We ran hybrid DFT (HSE06) on orthorhombic InGa2P3 (Pmn21, #31) and found that its theoretical largest spacing between adjacent energy levels near the Fermi level is 2.069 eV and its theoretical gap between the highest occupied and lowest unoccupied levels is 2.069 eV.
We ran DFT-LDA on triclinic Cu10In5B5Se19Br (P1, #1) and found that its theoretical largest spacing between adjacent energy levels near the Fermi level is 0.456 eV and its theoretical gap between the highest occupied and lowest unoccupied levels is 0.000 eV.
We ran BLYP on a neutral vacancy on the S sublattice (V_{S}) in tetragonal YAlO2S (P4mm, #99) (40 atoms/cell) and found that its theoretical largest spacing between adjacent energy levels near the Fermi level is 1.755 eV and its theoretical gap between the highest occupied and lowest unoccupied levels is 1.755 eV.
We ran hybrid DFT (HSE06) on a Pb-on-Sb substitution (Pb_{Sb}) (site 1 of 2) in tetragonal Zr2TiNi4Sb4 (I-42m, #121) (1/12 substitution) and found that its theoretical largest spacing between adjacent energy levels near the Fermi level is 0.325 eV and its theoretical gap between the highest occupied and lowest unoccupied levels is 0.000 eV.